First-principles data

According to DFT-PBEsol, Si2SSe3 [C2] has a ΔE_f of -0.47 eV atom⁻¹.